DFT results

Task: estimate the RPBE//r2SCAN+rVV10 result for the reaction O-H* + MoO2Cl2 → O-MoO2Cl* + HCl (first ligand exchange) on hydroxylated wurtzite ZnO(10-10), with 3.0 terminal OH, 3.0 bridging OH and 3.0 H2O per nm² (1.34 nm² cell) (remark: not checked against measurements; includes a rearrangement of the surface; other bonds change too).
Answer: initial-state adsorption energy ΔE_ads (negative if energetically favourable) 0.05 eV

Q: What does r2SCAN+rVV10 give for the ligand transfer Cl* + CH3COOH → CH3COO* + HCl, which hands CH3COO to a top Ni atom (originally bonded to 5 Cl) on (10-14) surface of NiCl2 (1.44 nm² cell) (remark: not checked against measurements)?
A: The initial-state adsorption energy E_ads (negative values indicate binding) is -1.07 eV, the reaction energy from the separated reactants to the separated products is 0.25 eV, the reaction energy to the adsorbed products, referenced to the separated reactants, excluding desorption is 0.07 eV and the product desorption energy is 0.18 eV.